First-principles data

r²SCAN run on rock salt cesium iodide finished: density = 3.65 g/cm³, energy above competing phases = -262 meV/atom, cohesive energy = 2.74 eV/atom; vs observed: CsI (CsCl type, Pm-3m): density 4.51 g/cm³; CsI (Pm-3m): cohesive energy 128.3 kcal/mol (298 K)